Computed values

compound  space group  system  theory  mean atomic volume [Å3/atom]
tetragonal Sc3Y2N5  I4/mmm  -  MACE-MPA-0 (machine-learned potential)  13
rhombohedral Ge4TeSe3  R3m  uniaxial strain ε = +3.6% along [0001]  DFT (PBEsol)  24